Crystal, Space group, System, Functional, Result
orthorhombic Ca2PtPdPb4, "Amm2, No. 38", -, vdW-DF-C09, density of states within about 0.2 eV of the Fermi level 0.406 states/eV per atom
Hf2Ni3CuGa2, P3m1, +1.5% uniaxial strain along [0001], DFT (r2SCAN), "density of states within about 0.2 eV of the Fermi level 0.375 states/eV per atom; energy relative to the unstrained cell 2.365 meV/atom; uniaxial stress, positive in tension 3.487 GPa"